Simulation summary

[RPBE] coincidence interface of Mo(001) with TiN(001), 8:9 surface unit cells, twist angle 45°, in-plane strain in TiN of -0.7% and -0.7% (remark: not checked against measurements; an idealized interface; a lower structure may exist): work of cleaving inside the Mo, leaving its interfacial layer attached = 4.25 J/m²